First-principles data

[HSE06 on r²SCAN geometries] amorphous InGaZnO4, O atom (bonded to 1 In, 1 Ga and 2 Zn; 3.76 Å from the defect) at an O vacancy holding two H (charge +2; as one H on metal and a hydroxyl; the missing O was bonded to 2 In, 1 Ga and 1 Zn; nearest metals In at 2.0 Å, Zn at 2.1 Å, Ga at 2.3 Å, In at 2.8 Å and Zn at 3.2 Å) (remark: such values missed their lab check; a learned potential made the glass): NQCC C_Q for ¹⁷O = -3.04 MHz
[transition-state theory on r²SCAN+rVV10] pristine Cu(111), 1,3-dimethylimidazol-2-ylidene adsorbed, 0.88 nm² surface unit cell, gas-phase pressure of 10 Pa: log10 θeq of the intact molecule at 250 °C, neglecting reactions = 0.0
[r²SCAN + SOC + Boltzmann transport with a constant relaxation time] SrPdIn₂ [Cmcm, #63], crystal structure from r2SCAN, cell edges a, c, b in order of increasing length (remark: the same calculation in r2SCAN missed its lab check on Hall coefficients for a constant mean free path): ordinary Hall effect (OHE) coefficient in a weak a-axis magnetic field at 295 K (negative for electrons) = -0.108 ×10⁻¹⁰ m³/C, ordinary Hall coefficient R0 at 295 K in a weak field parallel to b (negative for electron-like carriers) = 5.96 ×10⁻¹⁰ m³/C, ordinary Hall coefficient R0 in the low-field limit (T = 295 K, H ∥ c, negative for electrons) = 2.35 ×10⁻¹⁰ m³/C, directional mean of the ordinary Hall coefficient for ωcτ ≪ 1 at 295 K (RH < 0 for electrons) = 2.73 ×10⁻¹⁰ m³/C
[LDA] 1L-SnS (SnS-type), biaxial strain ε = -1%, relaxation started from a polar configuration (remark: not checked against measurements; it has no polar well): a_armchair = 3.988 Å, a_zigzag = 3.961 Å, vertical centre-to-centre distance between the highest and lowest atoms = 2.97 Å, polar shift of the metal sublattice along the armchair direction = 0.052 Å, σAC (2D stress along armchair, positive for tension) = -0.30 N/m, 2D stress in the zigzag direction (tensile positive) = -0.44 N/m
[scalar-relativistic LDA] isolated system of two neutral xenon atoms, CM-frame energies, classical scattering off the repulsive wall of the lowest electronic state found (remark: the same calculation in r2SCAN missed its lab check on noble gases' repulsion below 80 eV): elastic momentum-transfer cross section Qm at 100 eV = 6.94 Å², elastic momentum-transfer cross section Qm at 300 eV = 4.11 Å², elastic momentum-transfer cross section Qm at 1000 eV = 2.20 Å², elastic momentum-transfer cross section Qm at 3000 eV = 1.15 Å²
[B2GP-PLYP-D3(BJ)//ωB97X-D3(BJ)] Cl-atom loss on electron ionization of gaseous WCl₅ (products: WCl₄⁺ + Cl + 2 e⁻) (remark: not checked against measurements): thermodynamic energy threshold E_thr at 0 K = 10.85 eV
[ωB97M-V//r²SCAN+rVV10] dried amorphous SiO2, with strained, exposed Si and 1.4 free OH per nm², reaction Si3H8 → SiH2(SiH3)* + SiH3* (opening one of the surface's Si-O bonds), 1.45 nm² cell (remark: r2SCAN+rVV10 missed its lab check on barriers; one patch of a glass that a learned potential made; the slab has a lower form): activation energy from the adsorbed state = 1.24 eV, energy of the transition state with respect to the separated reactants = 0.57 eV
[ωB97M-V//ωB97X-D3(BJ)] gas-phase dissociation SiCl2(NEt2)⁻ → SiCl(NEt2)⁻ + Cl (remark: not checked against measurements): 0 K dissociation energy = 4.86 eV
[r²SCAN+rVV10] aminated monoclinic HfO₂ (001), bearing 3.8 bridging NH₂ per nm² and 3.8 bridging OH per nm², etch step *Hf + *OH + HF(g) → *Hf-F + H2O(g) (HF turning OH into H2O), 1.06 nm² surface cell (remark: the surface is metastable, as it has a lower form): hafnium-fluorine distance in the transition-state geometry, for the bond that forms = 2.38 Å, oxygen-hydrogen distance in the transition-state geometry, for the bond that forms = 1.23 Å, interatomic F-H distance in the activated complex (bond cleaved by the reaction) = 1.11 Å, O-Hf distance at the transition state, a bond that the reaction breaks, shorter of two = 2.15 Å, O-Hf distance at the transition state, a bond that the reaction breaks, longer of two = 2.39 Å, lower bound on ν‡, the imaginary frequency at the saddle point = 143 cm-1
[r²SCAN with half a core hole] amorphous In-Ga-O with In:Ga = 1:1, O atom (neighbours Ga at 1.84 Å (which has 4 O), In at 2.15 Å (5 O), In at 2.18 Å (6 O)), quenched structure 3, no defects, broadening of 1 eV, energy axis shifted so the ZnO peak matches experiment (remark: not checked against measurements; a learned potential made the glass): O K-edge σ_abs at peak 1 of 3 = 0.89 Mb, maximum cross-section σ_max of O K-edge absorption peak 2 of 3 = 0.92 Mb, σ_peak (O K-edge XAS, peak 3 of 3) = 0.95 Mb
[scalar-relativistic r²SCAN] an isolated pair of neutral F and Ta atoms, lowest electronic state found: HOMO energy at 1.1 Å = -4.13 eV, HOMO energy at 1.2 Å = -3.97 eV, HOMO energy at 1.3 Å = -3.97 eV, HOMO energy at 1.4 Å = -4.06 eV, HOMO energy at 1.5 Å = -4.21 eV
[r²SCAN] amorphous In-Zn-O with In:Zn = 1:3, O atom (bonded to 1 In and 3 Zn; 3.53 Å from the defect) at interstitial H (charge +1; as a hydroxyl; nearest metals Zn at 2.1 Å, Zn at 2.4 Å, In at 2.6 Å, In at 2.7 Å and Zn at 2.7 Å) (remark: such values missed their lab check; a learned potential made the glass; includes a lasting rearrangement of the glass; the sign means little, as η is near 1): NQCC C_Q for ¹⁷O = 1.56 MHz, quadrupole asymmetry parameter η = 0.98
[binary-encounter-Bethe (BEB) theory on Hartree-Fock orbitals with an ωB97M-V threshold] gaseous Rh(NMe2), name: (dimethylamido)rhodium (remark: not checked against measurements; Hartree-Fock's electronic state may differ from DFT's): peak electron-impact TICS = 14.7 Å², energy of the electron-impact ionisation cross-section maximum = 74 eV
[ωB97X-D3(BJ)] gaseous SnF2(OH)2⁺, doublet, cation of: difluorodihydroxotin: stockholder (Hirshfeld) charge on Sn = 1.13 e, per-atom F Hirshfeld charge = -0.18 e, sum of the O and H Hirshfeld charges in each hydroxo ligand = 0.11 e, Hirshfeld spin population on the Sn atom = 0.00, Hirshfeld spin population per F atom = -0.01, spin population of each hydroxido ligand (Hirshfeld) = 0.51
[rev-vdW-DF2] reaction Ti(cyclo[CCHCHCHCH])* → Ti* + cyclo[CCHCHCHCH]* on Si-terminated C54-TiSi2(111) precovered with 8.8 Si per nm², surface cell area 1.36 nm² (remark: this method missed its lab check on clean surfaces' barriers; the surface itself rearranges; the saddle is mainly another motion than the bond's breaking): activation energy from the adsorbed reactant = 2.89 eV, activation energy of the reverse reaction from the separately adsorbed products = 0.92 eV, coverage-induced shift of the transition-state energy from its clean-surface value, both relative to the gas phase = -0.14 eV
[rev-vdW-DF2] P-covered Rh(111) surface (atomic P adlayer), surface cell area 1.01 nm²: work function at an adsorbate density of 13.9 nm⁻² = 5.08 eV, mean Bader partial charge summed over each adsorbate, at 13.9 adsorbates per square nanometer = 0.10 e, work function at an adsorbate density of 15.9 nm⁻² = 4.85 eV, mean Bader partial charge summed over each adsorbate, at 15.9 adsorbates per square nanometer = 0.07 e
[ωB97M-V//ωB97X-D3(BJ)] gaseous WF6(SMe2), name: (dimethyl sulfide)hexafluorotungsten (remark: not checked against measurements; lacks the spin-orbit correction): vertical detachment energy of the anion (weakly bound fragments) = 3.89 eV
[detailed balance with unit sticking on r²SCAN+rVV10//rev-vdW-DF2] CH₃ adsorbed on the Ru(0001) surface (remark: the same calculation in rev-vdW-DF2 missed its lab check on binding energies): log10 of the rate constant for desorption in s⁻¹ at 200 °C = -9.0, log10 of the rate constant for desorption in s⁻¹ at 300 °C = -4.5, log10 of the rate constant for desorption in s⁻¹ at 400 °C = -1.4
[rev-vdW-DF2] Ga in place of one Ni atom 4.2 Å below the Al/Ni-terminated NiAl(110) surface (remark: this method missed its lab check on pure metals): E_sub (Ga from GaH₃(g) − 3/2 H₂(g), Ni to FM bulk Ni) = 0.43 eV
[optB88-vdW//rev-vdW-DF2] surface decomposition of SiHCl* to SiH* + Cl* on the Si termination of Mo₅Si₃(110) (remark: the same calculation in rev-vdW-DF2 missed its lab check): activation energy from the adsorbed reactant = 0.82 eV
[a collision-limit estimate on ωB97M(2)//PBE0-D3(BJ)] gas-phase reaction [CuF]2 → 2 CuF (remark: not checked against measurements): log10 of an upper bound on the high-pressure rate constant in s⁻¹ at 200 °C = -4.6, log10 of an upper bound on the high-pressure rate constant in s⁻¹ at 300 °C = -1.0, log10 of an upper bound on the high-pressure rate constant in s⁻¹ at 400 °C = 1.5
[B2GP-PLYP-D3(BJ)//ωB97X-D3(BJ)] gaseous ZnCl2(CO), name: carbonyldichlorozinc (remark: not checked against measurements): ionisation energy (vertical) = 11.16 eV, IE_ad = 10.58 eV, VEA = 0.03 eV, electron affinity E(optimized neutral) − E(optimized anion) = 1.34 eV, anion VDE = 2.24 eV
[r²SCAN-D4//ωB97X-D3(BJ)] the gas-phase dissociative electron attachment e⁻ + CrOCl2 → CrOCl + Cl⁻ (remark: not checked against measurements): thermodynamic energy threshold E_thr at 0 K = 0.28 eV
[ωB97M-V//ωB97X-D3(BJ)] gaseous GeF3I, name: trifluoroiodogermane: contribution of iodine 5p atomic orbitals to the molecular orbital that loses an electron on vertical ionization = 95 %, hole-orbital RMS radius (vertical ionisation) = 1.5 Å
[a collision-limit estimate on ωB97M-V//PBE0-D3(BJ)] gas-phase reaction Ti(CH2Ph)Cl3 → TiCl3 + CH2Ph (remark: not checked against measurements; unsure, as CCSD(T) disagrees): log10 of an upper bound on the high-pressure rate constant in s⁻¹ at 200 °C = 1.2, log10 of an upper bound on the high-pressure rate constant in s⁻¹ at 300 °C = 4.4, log10 of an upper bound on the high-pressure rate constant in s⁻¹ at 400 °C = 6.6
[RPBE//rev-vdW-DF2] SiHI₂_ad → SiI₂_ad + H_ad on RhSi(011) (MnP-type, Si-terminated, axes b < a < c): activation energy from the adsorbed reactant = 0.34 eV
[r²SCAN] IrAl [Pm-3m, #221], substitutional Cu on the Ir sublattice at an anti-phase boundary on (110), fault vector 1/2[1-11], slid laterally off the ideal configuration (remark: not checked against measurements; the reference site may not be converged): segregation energy at the site closest to the fault plane (negative = bound) = -0.451 eV
[ωB97M(2)//PBE0-D3(BJ)] gas-phase reaction Hf(SiH3)Cl3 → Hf(SiH3)Cl2 + Cl (remark: not checked against measurements): bond dissociation enthalpy, ΔH_298 = 526.9 kJ/mol
[rev-vdW-DF2] surface decomposition of AlFI₂* to AlFI* + I* on the Al termination of Al₃Ti(110) (remark: this method puts whole depositions too far uphill): energy change of the surface reaction, each species adsorbed on its own = 0.17 eV
[ωB97M-V/SMD//B3LYP-D4] first transition state in the aqueous cleavage of the Ge-H bond of Ge(GeH3)(OH)2-H (a cluster model of germanium) by HF, 3 further explicit waters, etchant at 1 mol/L, associative path; at this point: Ge-F forms and 2 H transfers: WBI of the Ge–H bond to the leaving group = 0.91, net atomic charge of the germanium centre from intrinsic atomic orbitals = 1.06 e, leaving-hydrogen IAO charge = -0.11 e, bond order (Wiberg) of the nascent Ge–F bond = 0.20
[rev-vdW-DF2] CH₃CHCH on the Si-terminated (111) surface of CoSi₂ (remark: this method missed its lab check): formation energy relative to CH₄(g) and H₂(g) = 2.20 eV
[LAK on r²SCAN geometries] amorphous In-Ga-Zn oxide (In:Ga:Zn = 3:1:1), Zn atom (bonded to 4 O; 3.53 Å from the defect) at interstitial H (charge -1; as H on metal; nearest metals In at 1.8 Å, Ga at 1.9 Å, In at 2.8 Å, In at 3.0 Å and In at 3.2 Å) (remark: such values missed their lab check; a learned potential made the glass; usually not the lowest form at this charge): QCC C_Q for Zn-67 = 37.5 MHz